polar Pca2_1 Hf$_{0.5}$Zr$_{0.5}$O$_2$(001) slab between the Ti faces of two TiN(111) electrodes shorted together, 8 cation planes thick, ordered alloy, rock-salt TiN strained to fit the film, abrupt single-domain model, polarization counted from cubic fluorite, with V in place of all the outermost cations and 1/2 O added for each outermost cation at its top interface, polarized toward the top interface by PBEsol on r²SCAN+rVV10 geometries (remark: not checked against measurements; sensitive to spin) -> out-of-plane electric field in the film (negative when opposite to the polarization) 4.4 MV/cm
the gas-phase protolysis MoCl2I3 + HI → MoClI4 + HCl by ωB97X-D3(BJ) -> molar reaction entropy Δ$_r$S at T = 298 K and p = 1 bar -16.2 J/(mol K), ΔZPE_rxn 1.9 kJ mol⁻¹
W(OH)3F3 + H2O → W(OH)4F2 + HF protolysis transition state in the gas phase, reaction path with 2S+1 = 1 by ωB97X-D3(BJ) -> H···F separation in the nascent bond 0.99 Å, Mayer bond order of the forming H-F bond 0.78
H-terminated Ge(001)-(2×1) except at the reaction site, reaction Ge2H6(g) → GeH3* + GeH3* (dissociative adsorption; GeH3 goes to the Ge atom and GeH3 to the P atom) at the two atoms of one dimer (bare Ge and bare P), 2.56 nm² cell by transition-state theory on HSE06-D3(BJ)//r²SCAN+rVV10 (remark: r2SCAN+rVV10 missed its lab check on barriers) -> decadic logarithm of the rate per available site in 1/s, from the gas phase over the barrier, at 1 Torr and 300 °C 0.0, decadic logarithm of the rate per available site in 1/s, from the gas phase over the barrier, at 1 Torr and 400 °C 0.4, decadic logarithm of the rate per available site in 1/s, from the gas phase over the barrier, at 1 Torr and 500 °C 0.6, log10 k (s⁻¹) for barrier crossing from the adsorbed state, 300 °C 6.5, log10 k (s⁻¹) for barrier crossing from the adsorbed state, 400 °C 7.4, log10 k (s⁻¹) for barrier crossing from the adsorbed state, 500 °C 8.1
SiH(CH3)3 adsorbed on Ir(111) precovered with 1.9 hfac per nm², 1.61 nm² cell, hfac: hexafluoroacetylacetonate by rev-vdW-DF2 -> net Bader charge of the adsorbate 0.34 e, Δφ on adsorption -0.55 eV, highest adsorbate normal-mode frequency (harmonic approximation) 3067 1/cm
interstitial H near the interface of HfO$_2$/SiO$_2$ on Si(110), 1.2 Å into the Si from interface 1, the upper (110) face of Si against SiO2, bonded to 1 O at charge +1, bonded to 1 Si at charge -1 by HSE (remark: one site in one model; its depth differs with its charge) -> total spin moment in charge state +1 0.00 Bohr magnetons, shortest bond distance from the H atom, to a neighbouring O, charge state +1 0.968 Å, Q(H) from IAO analysis, charge state +1 0.44 e
aqueous-phase Si–N bond breaking by H$_3$PO$_4$ in silicon nitride modeled by the SiF$_3$-N(SiH$_3$)$_2$ cluster, 1 further explicit water, etchant at 1 mol/L, associative path by PBE0-D3(BJ)/SMD//B3LYP-D4 (remark: this method missed its lab check) -> Gibbs energy ΔG of the post-reactive complex relative to the reactants at infinite separation (25 °C) -18.6 kJ mol⁻¹
Mo [Im$\bar{3}$m], complex formed by two interstitial nitrogen atoms, 108-site supercell, 3.68 Å apart, sharing 1 host neighbour, each N beside 6 Mo by RPBE on rescaled r²SCAN geometries (remark: not checked against measurements; the interaction reaches far, so further shells and periodic images may matter) -> binding energy (positive for attraction) 0.294 eV
the gas-phase dissociative ionization e⁻ + BCl2(iPr-amd) → BCl2⁺ + iPr-amd + 2 e⁻, iPr-amd: N,N'-diisopropylacetamidinato by PBE0-D3(BJ)//ωB97X-D3(BJ) (remark: not checked against measurements) -> thermodynamic threshold (T = 0 K) 12.76 eV
missing O atom with H added, near the boundary of amorphous ZrO$_2$ on amorphous SiO$_2$, 1.2 Å into the amorphous ZrO2 from interface 1 by HSE (remark: one site in one model; not checked against measurements) -> binding energy of H relative to a free H atom (positive if bound), charge state +1 before and after binding 3.46 eV, energy released on binding a free H atom, with the Fermi level at the conduction-band minimum of amorphous ZrO$_2$ 2.14 eV
a free-standing (111) film of 6 cation layers cut from polar orthorhombic (Pca21) Hf0.5Zr0.5O2, polar axis c, Hf and Zr in alternate planes, 1×2 cell, with 2 × (OH⁻ added on the positive face and H⁺ added on the negative face), doped with 2 Y for Hf and 1 O vacancy per 91 Å² cell, dopants in the middle layers by PBEsol on r²SCAN+rVV10 geometries (remark: not checked against measurements) -> dissolution energy of bixbyite Y$_2$O$_3$ with displaced host cations forming monoclinic HfO$_2$ 0.576 eV per Y
amorphous Ga-Zn oxide (Ga:Zn = 2:1), O atom (bonded to 2 Ga and 1 Zn; 2.97 Å from the defect) at an O vacancy (charge +2; the missing O was bonded to 2 Ga and 1 Zn; nearest metals Zn at 2.2 Å, Ga at 2.9 Å, Ga at 3.4 Å, Ga at 3.4 Å and Zn at 3.4 Å) by r²SCAN (remark: not checked against measurements; a learned potential made the glass; includes a lasting rearrangement of the glass; without the cell's charged background, about 0.2 eV higher per unit of positive charge; with the core hole its sign may differ) -> O 1s BE shift (initial state only) vs. mean O BE of the defect-free film -0.26 eV, initial-state oxygen 1s core-electron binding energy minus that of the same atom without the defect -0.10 eV
ALD surface step SiH$_4$* + Cl* → SiH$_3$* + HCl* on Rh(211) with 5.6 nm⁻² of preadsorbed Cl, 1.07 nm² cell by r²SCAN+rVV10//rev-vdW-DF2 (remark: the same calculation in rev-vdW-DF2 missed its lab check on clean surfaces' barriers; an adsorbed state may be short-lived; only a state on top of the layer, and a chemisorbed one may have been missed; it may split as it lands; only an estimate, as no saddle converged; the slab's lower magnetic state isn't used) -> activation energy relative to the separately adsorbed reactants 0.24 eV
MgZnSe$_2$ [P$\bar{4}$m2], Cl$_{i}$ center, an ordered alloy, in the growth that favours it most, with chemical potentials relative to the elements of -1.9 eV for Cl by r²SCAN+rVV10 with HSE06 band edges (remark: a lower state may be missing; not checked against measurements) -> energy of formation for net charge +2 with the electron chemical potential at the VBM 1.17 eV, energy of formation for net charge -1 with the electron chemical potential at the VBM 4.08 eV
diffusion of the substitutional S–V_Ir complex along the [1$\bar{1}$0]-axis Σ3 (111) symmetric tilt grain boundary of IrAl (CsCl type) by GGA-PBEsol (remark: not checked against measurements) -> E$_{seg}$ relative to the same defect in bulk IrAl (negative = bound) -1.48 eV
polar Pca2_1 ZrO$_2$(001) slab between the Ti faces of two TiN(111) electrodes shorted together, 8 cation planes thick, rock-salt TiN strained to fit the film, abrupt single-domain model, polarization counted from cubic fluorite, with 1/2 O removed and 1/2 F added for each outermost cation at its top interface, polarized away from the top interface by HSE06 band edges on the r²SCAN+rVV10 line-up (remark: this method missed its lab check; a band edge is near the Fermi level in r2SCAN+rVV10, so carriers may spill into the film; electrons in the film probably pin an interface's barrier) -> conduction-band offset from the electrode Fermi level (P away from the interface) 1.18 eV, electron Schottky barrier height with polarization pointing toward the interface 0.65 eV, depth of the valence-band maximum below the electrode Fermi level (P away from the interface) 4.39 eV, hole barrier height for polarization directed toward the interface 4.92 eV